Formula	Case	Theory	Remark	Result
tin-alloyed rutile TiO2 containing 1 Sn in place of Ti per 8 formula units	(001)-oriented P1 film, biaxial misfit strain u_m = +2%, parent rutile cell axes ordered a ≤ b	PBEsol on r²SCAN+rVV10 geometries	not checked against measurements	mean Born effective charge of O along a -2.76 e; mean Born effective charge of O along b -2.77 e; mean Born effective charge of O along c -3.53 e
β-trisilicon tetranitride	Bi_Si defect, net magnetization 1 μB (q = -2), 0 μB (q = -3)	HISS	it has rearranged away from the named sites; this method missed its lab check	transition level above valence band (-2/-3) 5.76 eV; transition level below conduction band (-2/-3) 0.86 eV
NH2/H-terminated AlN(10-10) (one NH2 on each surface Al, one H on each surface N)	band of the wag of NH2 bonded to Al (mixed with the torsion of NH2 bonded to Al; 5 modes per cell) at the reacting site before the step N-H* + MoO2Cl2 → N-MoO2Cl* + HCl, 0.9 nm² supercell	rev-vdW-DF2	less sure, as it couples to atoms that were held	harmonic wavenumber (intensity-weighted mean) 634 cm-1
SiO2 on (001) silicon (model 3)	Si vacancy (charge -1; spin moment 1 μB; 8.8 Å into the Si from the interface; nearest its centre are Si at 0.8 Å, Si at 2.1 Å and Si at 2.2 Å) in a stack	PBEsol on HSE06 geometries	atoms' shifts narrowly missed their lab check; one small model of the interface; atoms move off their sites	initial-state Si 2p binding-energy shift caused by the defect (one atom 4.4 Å from the defect's centre) -0.32 eV